First-principles data

- cubic tantalum monoxide (TaO) (Pm-3m, #221): vdW-DF3-opt2 D(E) averaged from about 0.4 eV below to about 0.4 eV above EF 0.329 states/eV per atom
- rhombohedral Au7In6Sn2 (R3, #146), Sb on the Sn site (10-fold site), substituted fraction x = 1/4: r2SCAN meta-GGA D(E) averaged from about 0.4 eV below to about 0.4 eV above EF 0.353 states/eV per atom
- tetragonal NbMnRu2 (P4/mmm, #123): TASK D(E) averaged from about 0.4 eV below to about 0.4 eV above EF 0.522 states/eV per atom, spin polarization around the Fermi energy 56.94 %, largest local magnetic moment (spin contribution) 3.996 μ_B
- SrCuO2 (Cmcm), Si substituting for Cu, 1 in 8: HSE06 hybrid DFT D(E) averaged from about 0.4 eV below to about 0.4 eV above EF 0.149 states/eV per atom
- cubic ZrNbAl4 (F-43m, #216), neutral Al-site vacancy, 24-site supercell: r2SCAN meta-GGA D(E) averaged from about 0.4 eV below to about 0.4 eV above EF 0.287 states/eV per atom
- tetragonal Ir2Ni4GaSi (P-4m2, #115), Sn on the Si site, substituted fraction x = 1/4: r2SCAN meta-GGA D(E) averaged from about 0.4 eV below to about 0.4 eV above EF 0.740 states/eV per atom, spin polarization around the Fermi energy -49.65 %, net μ_spin per cell 10.43 μ_B, largest local magnetic moment (spin contribution) 0.796 μ_B
- rock-salt InP (Fm-3m), Ag substituting for In, 1 in 16: HSE06 hybrid DFT D(E) averaged from about 0.4 eV below to about 0.4 eV above EF 0.352 states/eV per atom
- cubic LaScZn4 (F-43m, #216), Y on the Sc site, substituted fraction x = 1/4: TM D(E) averaged from about 0.4 eV below to about 0.4 eV above EF 0.662 states/eV per atom
- monoclinic Ru5Pt7 (Cm, #8), neutral Ru-site vacancy (site 1 of 5), 36-site supercell: r2SCAN meta-GGA D(E) averaged from about 0.4 eV below to about 0.4 eV above EF 0.980 states/eV per atom
- beta-dichromium nitride (P-31m, #162), In on the Cr site, substituted fraction x = 1/18: GGA-PBEsol D(E) averaged from about 0.4 eV below to about 0.4 eV above EF 1.022 states/eV per atom
- trigonal Hf2VCN2 (P3m1, #156), Ti on the Hf site (next to 6 N), substituted fraction x = 1/8: r2SCAN meta-GGA (remark: doubtful: the cells may differ in a second way, such as a distortion that only some of them made, so their differences needn't come from the stated change) D(E) averaged from about 0.4 eV below to about 0.4 eV above EF 0.346 states/eV per atom
- Hf3B2Bi (P63/mmc), neutral Hf vacancy (6-fold site), 36-atom cell: r2SCAN meta-GGA D(E) averaged from about 0.4 eV below to about 0.4 eV above EF 0.436 states/eV per atom
- Hf2Ta3NbC6 (P-1), neutral C interstitial, 24-atom cell: GGA-PBEsol D(E) averaged from about 0.4 eV below to about 0.4 eV above EF 0.290 states/eV per atom
- tetragonal FeCo2PtNi4 (P4mm, #99), neutral Pt-on-Ni antisite defect (next to 4 Co, 4 Ni and 4 Pt), 32-site supercell: r2SCAN meta-GGA D(E) averaged from about 0.4 eV below to about 0.4 eV above EF 0.818 states/eV per atom, spin polarization around the Fermi energy -61.72 %, net μ_spin per cell 38.3 μ_B, largest local magnetic moment (spin contribution) 2.990 μ_B
- hexagonal TaMo3Se6Te2 (P-6m2, #187): rMS-RPBEl D(E) averaged from about 0.4 eV below to about 0.4 eV above EF 0.261 states/eV per atom
- B20 PdAl, Cu on the Pd site, substituted fraction x = 1/16: HSE06 hybrid DFT D(E) averaged from about 0.4 eV below to about 0.4 eV above EF 0.183 states/eV per atom
- orthorhombic NbTi3O8 (Pmm2, #25): r2SCAN meta-GGA D(E) averaged from about 0.4 eV below to about 0.4 eV above EF 0.477 states/eV per atom
- hexagonal LuLi4Ag (P6/mmm, #191): SOGGA D(E) averaged from about 0.4 eV below to about 0.4 eV above EF 0.597 states/eV per atom
- 4Ha-tantalum diselenide, Y on the Ta site (site 3 of 3), x_Y = 25%: mBEEF D(E) averaged from about 0.4 eV below to about 0.4 eV above EF 0.704 states/eV per atom
- tetragonal Pt3Al (P4/mbm, #127): HSE06 hybrid DFT D(E) averaged from about 0.4 eV below to about 0.4 eV above EF 0.411 states/eV per atom
- cubic Mg3Ni2Ga (Fd-3m, #227): vdW-DF3-opt2 D(E) averaged from about 0.4 eV below to about 0.4 eV above EF 0.455 states/eV per atom
- hexagonal CaYPt4Sn2 (P-6m2, #187): mBEEF D(E) averaged from about 0.4 eV below to about 0.4 eV above EF 0.471 states/eV per atom
- orthorhombic Ni5Al3 (Cmmm, #65), Pd on the Ni site (next to 6 Al and 6 Ni), substituted fraction x = 1/20: SG4 D(E) averaged from about 0.4 eV below to about 0.4 eV above EF 0.452 states/eV per atom
- tetragonal ordered Ta0.5Nb0.5C (P4/nmm, #129), Mo on the Nb site, substituted fraction x = 1/8: HSE12 D(E) averaged from about 0.4 eV below to about 0.4 eV above EF 0.257 states/eV per atom